formula, symmetry, case, theory, remark, me* [m₀], experimental value
ZnAs2Te, "R3m, rhombohedral", -0.5% biaxial strain in the (0001) plane, r²SCAN+D4, doubtful, 0.22, -
delafossite LaCuO2, "R-3m, rhombohedral", "+1.6% biaxial strain in the (10-10) plane, other dimensions held", r²SCAN, doubtful, 0.80, -
Ca3MgMo4O16, C2, +1.5% shear strain between [001] and [010], GGA-PBEsol, doubtful, 8.18, -
C14H4S12, "P-1, triclinic", "+2.4% biaxial strain in the (010) plane, other dimensions held", r²SCAN+D3(BJ)-ATM, -, 2.70, -
zinc-blende CdS, -, "+3% uniaxial strain along [110], other dimensions held", optB88-vdW, -, 0.10, unstrained CdS (P63mc): electron mass = 0.2 m_e (0 K)
In2Al5P3As4, "R3m, rhombohedral", -, GGA-PBEsol, -, 0.33, -
thiourea (CH4N2S) phase VI, Pnma, at 1.5 GPa, rVV10, doubtful: the result may have an error that comes from the set-up or the analysis, 1.86, -
HBr phase III, "Cmc21, orthorhombic", "+2.4% biaxial strain in the (001) plane, other dimensions held", r²SCAN, -, 0.39, -
RbNiO6I, P312, at 4.5 GPa, revTPSS, -, 2.76, -
MgCd6ZnS8, P-42m, -, r²SCAN, -, 0.18, -
beta-cristobalite SiO2, "I-42d, tetragonal", -, r²SCAN, -, 0.55, "SiO2 (amorphous): electron mass = 0.5 m_e (film, tunnelling effective mass, thermally grown thin oxide, Fowler-Nordheim tunnelling)"
Ca4GaTaO8, "Cmmm, orthorhombic", -, GGA-PBEsol, doubtful, 1.26, -
RbPbCl3, R-3c, -, HSE, -, 0.48, -
Ga3AlPSb3, "Pmm2, orthorhombic", -, r²SCAN, -, 0.15, -
Ba3Bi2As4, C2/c, -, r²SCAN, -, 0.67, -
CsAlAsH, "P3m1, trigonal", +1.6% biaxial strain in the (0001) plane, GGA-PBEsol, -, 0.17, -
InGa2TeSe2, "P3m1, trigonal", -, r²SCAN+D3(BJ), -, 0.13, -
MgPb2SnTe3S, "Pm, monoclinic", -, GGA-PBEsol, doubtful: the gap is so narrow that the bands may be inverted, 0.14, -
In2HfBr2I4, C2/m, -, r²SCAN, -, 1.09, -
Sr2Sn2SeS3, "I4/mmm, tetragonal", -, mTASK, -, 0.12, -
SiCl3, "R-3, rhombohedral", +1.5% shear strain between [1-100] and [11-20], rev-vdW-DF2, doubtful, 1.48, -
Cd4SSe2Te, "I-42m, tetragonal", -, HSE, -, 0.12, -
C4H20Cl6Ir2O6, "P-1, triclinic", +1.5% uniaxial strain along [100], r²SCAN+rVV10+SOC, doubtful, 4.14, -
YSc4GaN6, "P2/m, monoclinic", +1.5% uniaxial strain along [100], GGA-PBEsol, doubtful: the gap is so narrow that the bands may be inverted, 0.18, -